r2SCAN run on V4TiSi3 (I4/mcm, No. 140) finished: unsigned quadrupole coupling constant (QCC) of V = 1.19 MHz, highest zero-field quadrupole resonance frequency of the V nuclei = 0.253 MHz